First-principles data

CuAu-I ordered In0.5Ga0.5As (space group P-4m2, #115), As vacancy (V_As), growth conditions giving the lowest defect formation energy
functional: r2SCAN+rVV10 with HSE06 band edges
defect formation enthalpy with the Fermi energy at midgap: 1.73 eV

Mn3Pd7 (space group C2/m, #12), (010) facet, Mn3Pd7 termination above Mn3Pd7
functional: DFT-r2SCAN
local moment on the manganese atoms nearest the surface: 4.30 μ_B

Co3GaAl2 (space group P4/mmm, #123), (110) facet, Co3GaAl2 termination above Co3GaAl2
functional: DFT-r2SCAN
specific surface energy: 2.05 J/m²

ordered PbZr0.5Ti0.5O3 (space group R3m, #160), Pb vacancy (V_Pb), Wyckoff 3a (0, 0, 0), at the chemical potential limit that most favors the defect
functional: r2SCAN with HSE06 band edges
remark: further charges may be stable
E_f(q = +2, EF = E_VBM): 2.29 eV
E_f(q = 0, EF = E_VBM): 3.58 eV
E_f(q = -2, EF = E_VBM): 4.05 eV